Tl<sub>2</sub>CrBr<sub>4</sub> in I4/mmm by r2SCAN+U+rVV10 => V/N 31 A^3/atom
NbGaAl in Cmcm by r2SCAN meta-GGA => theoretical band gap 0.0 eV
EuYSi4N7 in P63mc by r2SCAN shifted to the HSE06 gap => photon energy hν at the 1 per micron onset of direct absorption 2.91 eV, theoretical absorption threshold measured from the band-gap energy 0.13 eV, photon energy hν at the 10 per micron onset of direct absorption 4.29 eV, direct-transition absorption coefficient α(589 nm) 0.00 per μm, ideal solar cell efficiency for a 0.5 μm thick absorber with direct absorption only 5.4 %
HfIn in P2/m by r2SCAN meta-GGA => first-neighbor distance r(Hf–Hf) 3.04 Å, NN Hf–In separation 3.06 Å
Y<sub>2</sub>Rh<sub>5</sub>AlB<sub>2</sub> in P4/mbm by r2SCAN meta-GGA => plasma frequency 3.02 eV, root mean square (RMS) electron velocity on the Fermi surface 4.30 ×10⁵ m/s, λ × ρ<sub>0</sub> 24.7 ×10⁻¹⁶ Ω m², minimum plasma frequency 2.49 eV, ω<sub>p</sub>,max 3.87 eV, ρλ product along the best axis 14.8 ×10⁻¹⁶ Ω m²
K<sub>4</sub>CeTb<sub>3</sub>S<sub>8</sub> in R-3m by r2SCAN+rVV10 => electron band mass 0.66 m_0
Ca<sub>2</sub>HfZrN<sub>4</sub> in P2/m by r2SCAN with spin–orbit coupling => spin-splitting energy ΔE (VB) 0.00 meV, linear-in-k valence-band spin-splitting parameter 0.00 eV Å, spin splitting of the conduction band 0.00 meV, k-linear conduction-band spin-splitting coefficient 0.00 eV Å
1T-TaS2 in P-3m1 by r2SCAN+rVV10 => Im ε<sub>inter</sub> at ħω = 3 eV 3.1, Im ε<sub>inter</sub> at ħω = 5 eV 5.8
Cd2ZnSe2S in Cmc21 by r2SCAN+rVV10 => C<sub>11</sub> 89.3 GPa, C<sub>12</sub> 52.6 GPa, C<sub>13</sub> 43.2 GPa, C<sub>22</sub> 88.3 GPa, C<sub>23</sub> 43.0 GPa, C<sub>33</sub> 98.7 GPa
MgHfPt<sub>2</sub> in P4/mmm by r2SCAN meta-GGA => absorption cross section per unit volume of a small sphere in water from 400 to 700 nm 27 μm²/μm³, absorption cross section per unit volume of a small sphere in water from 700 to 1350 nm 5.6 μm²/μm³
Ag<sub>6</sub>Se<sub>2</sub>S in P4<sub>2</sub>/mnm by r2SCAN meta-GGA => electron density-of-states effective mass 0.21 m_0, CB effective density of states at room temperature 2.4e+18 cm⁻³, energy separation to the next conduction band 0.53 eV, effective mass (holes) 0.52 m_0, hole DOS effective mass 1.4 m_0, effective density of states for holes at room temperature 4.1e+19 cm⁻³
CaAu<sub>3</sub>Sb in P2<sub>1</sub>/c by r2SCAN meta-GGA => V/N 22 A^3/atom